Computed values

Fe₂O₄B warwickite (P2₁/c) / r2SCAN+U / shear elastic modulus 57 GPa / modulus of elasticity 153 GPa
SnCa₃Te₄ (R-3m), temperature: 300 / r2SCAN / κ_L along the highest-κ direction at room temperature (r2SCAN, BTE) 2.14 W/(m K) / κ_L (avg., isotopically pure, 300 K, r2SCAN-BTE) 2.11 W/(m K) / four-phonon scattering fraction for heat-carrying modes at room temperature from the Boltzmann transport equation with r2SCAN 21.8 % / Λ at κ_cum/κ_L = 0.5 (r2SCAN phonon BTE, 300 K) 14.6 nm / a-axis lattice thermal conductivity at room temperature (r2SCAN, phonon BTE) 2.14 W/(m K) / lattice thermal cond. κ_latt ∥ b (T = 300 K, r2SCAN, Boltzmann eq.) 2.14 W/(m K)
La₂CN₃Cl (Cmmm) / HSE06 / theoretical smallest direct band-gap energy E_g,dir 3.42 eV
Pt₂Ac₅O₁₂ (C2/m), (11-2) slab / r2SCAN / work function 4.61 eV
Lu2ZrO5 (C2/c), (10-1) surface / r2SCAN / surface energy γ 1.28 J m⁻²
CdAl4As4Se (Imm2) / r2SCAN / B_0 70 GPa
delafossite CuLaO₂, (01-12) slab / r2SCAN+rVV10 / surface energy γ 0.73 J m⁻²
ReAl (P4/nmm) / r2SCAN / formation energy from the elements -0.36 eV per atom
CrSeCl (Pmmn), (001) surface / r2SCAN+rVV10 / surface energy γ 0.14 J m⁻²
MgSeO3 (Pnma) / r2SCAN+rVV10 / formation energy from the elements -1.81 eV per atom [experiment: MgSeO3 (phase not stated): formation enthalpy = -900.34 kJ/mol, or -1.8663 eV/atom (298.15 K, solution calorimetry)]
Cr₂LaCaO₆ (Pmn2₁) / r2SCAN+U / B_0 191 GPa
MnPbLi₄O₆ (C2) / r2SCAN+U / shear elastic modulus 48 GPa / modulus of elasticity 123 GPa
InTeS (P21/c) / HSEsol / volume 27.0 Å³ per atom
In7AlSb8 (F-43m), (311) surface / r2SCAN+rVV10 / surface energy γ 0.65 J m⁻²
In₅ZnS₈ (F-43m), spin-orbit: if heavy / phonons alone in r2SCAN, at 300 K / resistivity due to electron-phonon scattering at room temperature 72.28 μΩ-cm / electronic mean free path ℓ at room temperature from r²SCAN, with any spin–orbit coupling correction included 5.2 nm
ZnCd₃S₄ (I-42m) / r2SCAN+rVV10 / shear elastic modulus 20 GPa / modulus of elasticity 54 GPa
CuSbS (Pmn21) / r2SCAN / formation energy from the elements -0.14 eV per atom
calcite-type scandium orthoborate / r2SCAN / electronic dielectric permittivity ε_el (r2SCAN meta-GGA) 3.63
Sn₂FeZr₆ (P-62m) / r2SCAN / ρ 7.19 g/cm3 / energy above the convex hull of competing phases 25 meV/atom / atomisation energy per atom 5.42 eV per atom / electronic DOS g(E_F) 0.96 per eV per atom
ZrY₂O₅ (P2₁/c) / HSE06 / theoretical smallest direct band-gap energy E_g,dir 5.53 eV
Ru₂Ca₃O₉ (P-1) / r2SCAN / ρ 4.19 g/cm3 / energy above the convex hull of competing phases 55 meV/atom / atomisation energy per atom 5.16 eV per atom
AlGaI₄ (Pnna) / HSE06 / theoretical smallest direct band-gap energy E_g,dir 4.08 eV / ρ 3.51 g/cm3 / energy above the convex hull of competing phases 11 meV/atom
MgBeSi2P4 (I-4) / PBEsol, with the gap widened to HSE06's / ε_∞ (scissor-corrected to the HSE06 gap) 8.3 / static dielectric constant ε_0 with a scissor correction to the HSE06 gap 10.2
HfCu₃Te₄ (P-43m), (100) slab / r2SCAN+rVV10 / surface energy γ 0.54 J m⁻²